Simulation summary

When intermetallic WMo2Cr [P4mm] is calculated with DFT (PBEsol) (remark: without LO-TO splitting), the highest optical phonon frequency at Γ is 289 cm^-1.

When intermetallic ZrTa5Nb4(110) surface [P4/mmm] (film 9.3 angstroms in thickness) is calculated with r2SCAN meta-GGA, the calculated VBM–CBM gap is 0.0 eV.

We ran r2SCAN+SOC on intermetallic Au4Ag2Cd3 [C2/m] and found that its electronic density of states near the Fermi level (within about 0.4 eV) is 0.306 states/eV per atom.

When a substitutional Nb impurity at the Sb site (site 2 of 2) in hexagonal GST147 [P-3m1] (sublattice concentration 1/16) is calculated with r2SCAN meta-GGA, the cell spin magnetic moment is 2 μ_B and the maximum atom-resolved spin moment is 1.548 μ_B.

We ran r2SCAN meta-GGA on intermetallic Co2Ga3Sn [Fmm2] and found that its heat of formation is -0.1 eV per atom.

When a substitutional Ge impurity at the Sn site in zirconium tin nitride Zr3SnN [Cmcm] (sublattice concentration 1/6) is calculated with optB88-vdW (remark: doubtful: it includes the strain energy of another functional's geometry), the energy of substitution is -0.5 eV.

When intermetallic Ag3Al5(110) surface [P4/mmm] (film 4.0 angstroms in thickness) is calculated with r2SCAN meta-GGA, the surface energy per unit area is 1.1 J m-2.

We ran r2SCAN+rVV10 on a neutral vacancy on the As sublattice (next to 6 Cu and 1 Mg) in magnesium copper arsenide MgCuAs [P3m1] (54-atom host supercell, chemical potentials taken from the elemental phases) and found that its defect formation enthalpy ΔHf is 2.2 eV.

We ran HSE06 hybrid DFT on cerium gallate [R-3c] and found that its total magnetic moment per atom is 0.2 μB/atom.

When intermetallic FeCo5Ni2(100) surface [I4/mmm] (film 6.9 angstroms in thickness) is calculated with WC, the total magnetic moment per atom is 1.6 μB/atom.

When N4OSr8(001) surface [F-43m] (film 10.8 angstroms in thickness) is calculated with r2SCAN meta-GGA, the work function is 2.7 eV.

When Ga2HfMg2Rh2Zr [P-4m2] is calculated with rSCAN (remark: doubtful: it includes the strain energy of another functional's geometry), the mixing energy relative to MgHfRhGa and MgZrRhGa in the F-43m structure is -0.581 meV per atom.

When intermetallic Pt5NiCu4 [P4/mmm] is calculated with DFT (PBEsol), the min. optical phonon freq. at Γ (imag. as negative) is 43.29 cm^-1.

We ran DFT-LDA on TiCu4 [I4/m] and found that its electronic density of states near the Fermi level (within about 0.4 eV) is 0.581 states/eV per atom.

When digallium pentatelluride [I4/m] is calculated with r2SCAN meta-GGA, the average electron effective mass is 0.21 m_e.

When Bi substituting for Sb in Al2AsSb [R-3m] (1 in 13) is calculated with HSE06 hybrid DFT, the electronic density of states near the Fermi level (within about 0.4 eV) is 0.280 states/eV per atom.

When BiC2GeTi4(11-20) surface [P-6m2] (film 7.9 angstroms in thickness) is calculated with HSE06 hybrid DFT, the work function is 3.8 eV.

We ran AM05 on a substitutional Zr impurity at the Ti site (site 2 of 4) in C3N4Ti7 [R-3m] (14.3% Zr doping) and found that its electronic density of states near the Fermi level (within about 0.4 eV) is 0.327 states/eV per atom.

We ran DFT (PBEsol) on a substitutional Al impurity at the Ga site (site 1 of 3) in intermetallic Zr3Ga5 [Cmcm] (sublattice concentration 1/20) and found that its electronic density of states near the Fermi level (within about 0.4 eV) is 0.371 states/eV per atom.

When intermetallic Ti3Mo2Al [P4/mmm] is calculated with DFT-LDA, the electronic density of states near the Fermi level (within about 0.4 eV) is 1.049 states/eV per atom.

We ran DFT (PBEsol) on a (101) film of intermetallic YNi2Cu4 (thickness ≈ 8 Å, indices referred to the ordered cell, Ag substituted for the outermost Cu) and found that its average nearest-neighbor distance is 2.432 Å, its thickness d from the bottommost to the topmost atom is 6.887 Å and its distance from a substituted site to the nearest host atom in the film is 2.543 Å.

We ran r2SCAN+D3(BJ) on Al2S3Te2 [C2/m] and found that its cell parameter a is 13.43 Å, its lattice constant b is 3.755 Å, its lattice parameter c is 8.830 Å, its crystallographic density Dx is 3.736 g/cm3, its average nearest-neighbor distance is 2.436 Å and its lattice parameter β (conventional cell) is 126.0 °.

We ran r2SCAN meta-GGA on a substitutional W impurity at the Ta site in intermetallic TiTa2Ru6Al3 [P-3m1] (12.5% W doping) and found that its cell parameter a is 4.324 Å, its lattice parameter c is 10.58 Å, its doped-site bond distance d_avg, averaged over the 8 nearest neighbours is 2.620 Å and its relative variation of the volume per atom is -0.231 %.

We ran HSE12+SOC on a neutral vacancy on the Y sublattice (15-fold site) in yttrium aluminum nitride Y3AlN [Cmcm] (supercell of 30 atoms) and found that its electronic density of states near the Fermi level (within about 0.4 eV) is 0.406 states/eV per atom.

We ran r2SCAN meta-GGA on a (110) film of intermetallic Pt8Pd (approx. thickness: 12 Å, orientation: {100} (parent cubic basis), substitution: Ni for outermost Pt) and found that its electronic density of states near the Fermi level (within about 0.2 eV) is 0.952 states/eV per atom, its degree of spin polarisation around EF is -44.15 % and its maximum atom-resolved spin moment is 1.140 μ_B.

We ran r2SCAN meta-GGA on Al2In3PSb4 [Cm] and found that its cell parameter a is 14.67 Å, its lattice constant b is 4.418 Å, its lattice parameter c is 10.82 Å, its crystallographic density Dx is 4.988 g/cm3, its average nearest-neighbor distance is 2.620 Å and its lattice parameter β (conventional cell) is 119.6 °.

We ran DD-r2SCANH on a substitutional Cl impurity at the P site in chalcopyrite-type zinc silicon diphosphide (sublattice concentration 1/16) (remark: doubtful) and found that its calculated largest eigenvalue gap in the neighborhood of the Fermi level is 0.968 eV. Experiment gives undoped ZnSiP2 (chalcopyrite, I-42d) a band gap of 2.07 eV (298 K, pseudodirect, possibly indirect).

When CCrN3W3 [P3m1] is calculated with DFT (PBEsol), the electronic density of states near the Fermi level (within about 0.4 eV) is 0.507 states/eV per atom.

When the scandium titanium tin oxide Sc2Ti2Sn2O [I4/mmm] is calculated with DFT-LDA, the electronic density of states near the Fermi level (within about 0.2 eV) is 0.843 states/eV per atom.

We ran r2SCAN meta-GGA on Al3CoCuHf3Rh [P-6] and found that its cell parameter a is 7.098 Å and its lattice parameter c is 3.300 Å.

We ran DFT (PBEsol) on the cesium silver niobium sulfide Cs2AgNbS4 [Fddd] and found that its heat of formation is -1.1 eV per atom.

When a neutral Nb vacancy (site 2 of 3) in Nb10Ge7 [P-31m] (34-atom cell, Ge-rich) is calculated with r2SCAN meta-GGA, the defect formation enthalpy ΔHf is 1.0 eV.